Computed values

Crystal & Theory & Result \\
\hline
P42/mnm MnF2(100) on P3221 SiO2(10-11), fit 2 & r²SCAN+rVV10 & minimum interfacial distance 1.59 angstrom \\
cubic LuMg(100)/rhombohedral Ga$_{2}$O$_{3}$(01$\bar{1}$2) junction & r²SCAN+rVV10 & minimum interfacial distance 2.12 angstrom; dipole-induced potential shift at the interface -0.392 eV \\
rhombohedral PdCoO$_{2}$(01$\bar{1}$2)/monoclinic HfO$_{2}$(11$\bar{1}$) junction & r²SCAN+rVV10 & minimum interfacial distance 1.86 angstrom; dipole-induced potential shift at the interface 0.0121 eV \\
Im-3m Ta(111) on R-3c AlF3(0001), fit 4 & r²SCAN+rVV10 & minimum interfacial distance 2.07 angstrom; dipole-induced potential shift at the interface -3.00 eV \\
fcc Ni(110)/cubic GaSb(110) junction & r²SCAN+rVV10 & minimum interfacial distance 2.40 angstrom; dipole-induced potential shift at the interface -0.0627 eV \\
Pm-3m TlBr(110) on Cmc21 Si2N2O(100) & r²SCAN+rVV10 & minimum interfacial distance 2.21 angstrom \\
rhombohedral Bi(0001)/cubic SrN$_{2}$O$_{6}$(110) junction & r²SCAN+rVV10 & minimum interfacial distance 3.10 angstrom; dipole-induced potential shift at the interface -0.346 eV \\
B2 ErMg(110)/cubic CeO$_{2}$(110) junction & r²SCAN+rVV10 & minimum interfacial distance 2.10 angstrom; dipole-induced potential shift at the interface 0.450 eV \\
hexagonal La$_{10}$Si$_{8}$O$_{3}$(10$\bar{1}$0)/grossite CaAl$_{4}$O$_{7}$(100) junction & r²SCAN+rVV10 & minimum interfacial distance 1.78 angstrom; dipole-induced potential shift at the interface 0.407 eV \\
orthorhombic La$_{3}$TaO$_{7}$(110)/cubic Si(111) junction, fit 2 & r²SCAN+rVV10 & minimum interfacial distance 1.65 angstrom \\
cubic LaSb(100)/cubic LiBr(110) junction & r²SCAN+rVV10 & minimum interfacial distance 2.86 angstrom; dipole-induced potential shift at the interface 0.308 eV \\
α-Al(110)/rhombohedral RbSmO$_{2}$(10$\bar{1}$4) junction, fit 3 & r²SCAN+rVV10 & minimum interfacial distance 1.81 angstrom; dipole-induced potential shift at the interface 3.32 eV \\
P-3m1 PtSe2(0001) on C2/m Zn2V2O7(021) & r²SCAN+rVV10 & minimum interfacial distance 2.73 angstrom; dipole-induced potential shift at the interface -0.856 eV \\
Pm-3m MgPd(110) on C2/c ZnSiO3(110) & r²SCAN+rVV10 & minimum interfacial distance 2.01 angstrom; dipole-induced potential shift at the interface -1.04 eV \\
orthorhombic ScGe(111)/cubic ScPtSb(110) junction & r²SCAN+rVV10 & minimum interfacial distance 2.60 angstrom; dipole-induced potential shift at the interface 0.196 eV \\
I4/mmm Ca4As2O(001) on P3221 SiO2(10-11), fit 2 & r²SCAN+rVV10 & minimum interfacial distance 2.21 angstrom \\
hexagonal Cd(0001)/cuprite Cu$_{2}$O(111) junction & r²SCAN+rVV10 & minimum interfacial distance 2.32 angstrom; dipole-induced potential shift at the interface -0.462 eV \\
Fm-3m Au(100) on Cmc21 Al4CO4(010), fit 3 & r²SCAN+rVV10 & minimum interfacial distance 2.27 angstrom; dipole-induced potential shift at the interface -0.591 eV \\
CsCl-type HoHg(100)/tetragonal WO$_{3}$(001) junction & r²SCAN+rVV10 & minimum interfacial distance 2.19 angstrom; dipole-induced potential shift at the interface -2.55 eV \\
tetragonal NbAs(101)/monoclinic MnPS$_{3}$(001) junction & r²SCAN+rVV10 & minimum interfacial distance 2.81 angstrom; dipole-induced potential shift at the interface 0.191 eV \\
hexagonal TiSe(10$\bar{1}$0)/rhombohedral KPrO$_{2}$(10$\bar{1}$4) junction & r²SCAN+rVV10 & minimum interfacial distance 3.17 angstrom; dipole-induced potential shift at the interface 0.616 eV \\
tetragonal YSi$_{2}$(103)/orthorhombic BaAu$_{2}$P$_{4}$(001) junction & r²SCAN+rVV10 & minimum interfacial distance 2.23 angstrom \\
body-centered tetragonal In(110)/monoclinic Ni$_{3}$Sn$_{4}$(100) junction, fit 4 & r²SCAN+rVV10 & minimum interfacial distance 2.51 angstrom \\
cubic RhSi(111)/rhombohedral NiBr$_{2}$(0001) junction & r²SCAN+rVV10 & minimum interfacial distance 2.57 angstrom; dipole-induced potential shift at the interface -0.00962 eV \\